DFT results

With HISS, we obtain for a NiGeO3(0001) slab (space group R-3) (18.2 Å thick layer) an ionization energy of 7.0 eV.
Calculations on the (010) surface plane of CaLa2ZrO6 (calcium lanthanum zirconium oxide) (space group P21/c) (6.0 Å thick layer) with SG4 yield an ionization energy of 4.9 eV.
With DFT-PBEsol, we obtain for the (001) surface plane of YBiO4 (yttrium bismuth oxide) (space group P2/c) (5.4 Å thick layer) an ionization energy of 7.3 eV.
Calculations on the (11-20) surface plane of CrAlF6 (chromium aluminum fluoride) (space group R-3) (9.9 Å thick layer) with DFT-PBEsol yield an ionization energy of 7.5 eV.
Calculations on the (010) surface plane of KLiCu2Cl4 (potassium lithium copper chloride) (space group I222) (11.0 Å thick layer) with DFT-r2SCAN yield an ionization energy of 5.7 eV.
Calculations on a Fe-for-Cu substitution in a sheet of Cu2CrS4 (copper chromium sulfide) (1/8 substitution) with r²SCAN+rVV10 (remark: doubtful) yield an ionization energy of 5.6 eV.
With HISS, we obtain for the (010) surface plane of BaMgO2 (barium magnesium oxide) (space group Pnma) (8.7 Å thick layer) an ionization energy of 5.0 eV.
With DFT-r2SCAN, we obtain for the (10-10) surface plane of ZnPbF6 (zinc lead fluoride) (space group R-3) (7.6 Å thick layer) an ionization energy of 8.8 eV.
Calculations on the (100) surface of NaAlI4 (space group I-4) (17.8 Å film) with MS1 yield an ionization energy of 6.8 eV.
With DFT-r2SCAN, we obtain for a HgTl2GeTe4(100) slab (space group I-42m) (12.5 Å thick layer) an ionization energy of 5.4 eV.
Calculations on a Sc2GeTe4(100) slab (space group I-4m2) (8.7 Å thick layer) with HSEsol yield an ionization energy of 5.1 eV.
Calculations on an Ag3BrI2(010) slab (space group Imm2) (13.5 Å thick layer) with MVS yield an ionization energy of 6.4 eV.